{"compound": "SnPtS", "space_group": "Pca2_1, orthorhombic", "method": "OFR2", "cell volume per atom [Å3/atom]": 19.2}
{"compound": "Ge6SSe3Te2", "space_group": "Pmm2, orthorhombic", "method": "LDA", "remark": "doubtful: it includes the strain energy of another functional's geometry", "enthalpy of formation [eV atom⁻¹]": -0.16}
{"compound": "HfZnN2", "space_group": "I4_1/amd, tetragonal", "method": "PET-OMat-S (machine-learned potential)", "remark": "without LO-TO splitting", "highest phonon wavenumber at q = 0 (without LO–TO splitting) [cm^-1]": 563}
{"compound": "BaSnZnSb2", "space_group": "Cmc21", "method": "vdW-DF3-opt2", "cell volume per atom [Å3/atom]": 30.9}
{"compound": "SnAu", "space_group": "P2_1/m, monoclinic", "method": "HSE06", "D(E) averaged from about 0.2 eV below to about 0.2 eV above EF [states/eV per atom]": 0.353, "Fermi velocity averaged over the Fermi surface [10⁵ m/s]": 11.15}
{"compound": "Mg4Pd3In", "space_group": "P4/mmm", "system": "on the lattice of Mg4Ag3In", "method": "r2SCAN+D3(BJ)", "D(E) averaged from about 0.2 eV below to about 0.2 eV above EF [states/eV per atom]": 0.352}
{"compound": "Al2GaB2N5", "space_group": "R3m, rhombohedral", "system": "biaxially strained by -1.5% in the (0001) plane", "method": "PBEsol", "calculated VBM–CBM gap [eV]": 2.24}
{"compound": "GaNaGeO4", "space_group": "I-4, tetragonal", "method": "r2SCAN+rVV10", "conduction-band effective mass [m₀]": 0.41}
{"compound": "GaIrRuCa2Si", "space_group": "Pmm2, orthorhombic", "method": "HSE06", "lowest ω_opt(Γ) (< 0 if imaginary) [cm^-1]": 131.7}
{"compound": "LiAg3I4", "space_group": "I-42m", "system": "+3% biaxial strain in the (001) plane, other dimensions held", "method": "PBEsol+D3", "calculated lowest direct band-gap energy E_dir [eV]": 2.032}
{"compound": "Lu2SrS4", "space_group": "Fd-3m, cubic", "method": "PBEsol", "cell volume per atom [Å3/atom]": 26.4}
{"compound": "TaTiB2", "space_group": "Amm2, orthorhombic", "method": "r2SCAN+rVV10", "cell volume per atom [Å3/atom]": 10.8}
{"compound": "Zn2CdMgO4", "space_group": "Cmmm, orthorhombic", "method": "vdW-DF2", "cell volume per atom [Å3/atom]": 11.5}
{"compound": "AlYTe3", "space_group": "P2_1/m, monoclinic", "method": "PBEsol", "θD^el [K]": 136.9}
{"compound": "Ba2AsP7", "space_group": "P1, triclinic", "method": "TM", "hole conductivity effective mass (directional harmonic mean) [m₀]": 0.870}
{"compound": "Ga5InAs6", "space_group": "Pmm2, orthorhombic", "system": "lattice fixed to that of InGa5P6", "method": "B3PW91", "calculated lowest direct band-gap energy E_dir [eV]": 2.140}